Compound  Space group  Method  Result
Ag2Se4TiTl2  #21  r²SCAN+rVV10  electron effective mass along b 1.2 m_0; electron effective mass along [100] 1.5 m_0; effective mass of electrons along the crystallographic c axis 4.1 m_0
Ca5Mg6Y  #71  DFT (r2SCAN)  width of the hyperbolic region 0.00 eV; absorptive part ε2 of the interband dielectric function averaged from 800 to 2500 nm 17
Ag4Mo2O9  #2  DFT (r2SCAN)  minimum molybdenum–oxygen bond distance d_min 1.77 Å; minimum silver–oxygen bond distance d_min 2.12 Å
TlPu2O6  P-31m  hybrid DFT (HSE06)  theoretical minimum direct band gap 1.86 eV
F7Rb2W  #31  r²SCAN+U  net magnetization 0.10 μ_B/atom
Ba(OH)Br·4H2O  P-1  hybrid DFT (HSE06)  theoretical minimum direct band gap 5.67 eV; bandgap calculated with spin–orbit coupling (SOC) 5.59 eV
B2Ru2Y  #139  DFT (r2SCAN)  ε″ (interband, 0.5 eV) 24; ε″ (interband, 0.75 eV) 10; ε″ (interband, 1 eV) 7.0; ε″ (interband, 1.25 eV) 6.5; ε″ (interband, 1.5 eV) 8.7; ε″ (interband, 2 eV) 11
AsBiCs4Na2  #187  r²SCAN+rVV10  avg. Bader vol. (Cs) 43.1 Å^3; avg. Bader vol. (Na) 14.4 Å^3; avg. Bader vol. (Bi) 72.8 Å^3; avg. Bader vol. (As) 62.2 Å^3
BaMg11Pd  C2/m  DFT (r2SCAN)  formation energy -0.14 eV atom⁻¹
Ag2BiPd  #216  DFT (r2SCAN)  CIE 1976 lightness 80; a* 1; CIELAB b* 2; CIE 1976 a,b chroma 2
KMnTiS3  P-1  DFT (r2SCAN)  electron effective mass along b 0.47 m_0; effective mass of electrons along the ab-plane normal 11 m_0
K3Rb3S2Se4  #189  r²SCAN+rVV10  electric field gradient Vzz at Rb 0.55 ×10²¹ V/m²; η of the EFG at Rb 0.45; magnitude of the Rb quadrupole coupling constant 1.76 MHz; highest zero-field quadrupole resonance frequency of the Rb nuclei 0.912 MHz; electric field gradient Vzz at K 0.111 ×10²¹ V/m²; η of the EFG at K 0.68
Pd2RhSc4Zn  #166  DFT (r2SCAN)  intraband plasma frequency 4.88 eV; Fermi-surface rms average of vF 5.48 ×10⁵ m/s; ρ·λ 11.9 ×10⁻¹⁶ Ω m²; minimum plasma energy ħω_p 4.82 eV; maximum plasma energy ħω_p 4.99 eV; ρλ product along the best axis 11.4 ×10⁻¹⁶ Ω m²
SbSe2Tl  #11  r²SCAN+rVV10 shifted to the HSE06 gap  static index of refraction (electronic only) 3.96; optical dielectric constant 15.6; 589 nm refractive index 5.05; optical anisotropy Δn in the long-wavelength limit 0.781; birefringence value (Δn) at λ = 589 nm 1.431; direct absorption edge (α = 1 μm⁻¹) 1.06 eV
LaAlSi  I41md  DFT (r2SCAN)  ε′(633 nm) -1.0; imaginary relative permittivity (2nk) at 633 nm 15
GeLa2Pt6  #12  DFT (r2SCAN)  minimum platinum–germanium bond distance d_min 2.50 Å; minimum lanthanum–platinum bond distance d_min 2.99 Å